Q: What does r²SCAN give for cleavage on the (10-10) plane of Os in P63/mmc (cut between atomic planes 1.58 Å apart) (remark: r2SCAN probably overstates the clean faces' magnetism)?
A: The rigid-body separation energy E_sep at a crack opening of 1.05 Å is 4.662 J/m2, the rigid-body separation energy E_sep at a crack opening of 1.4 Å is 5.848 J/m2, the rigid-body separation energy E_sep at a crack opening of 1.9 Å is 6.818 J/m2, the rigid-body separation energy E_sep at a crack opening of 2.6 Å is 7.367 J/m2, the rigid-body separation energy E_sep at a crack opening of 3.6 Å is 7.600 J/m2 and the rigid separation energy in the large-separation limit is 7.670 J/m2.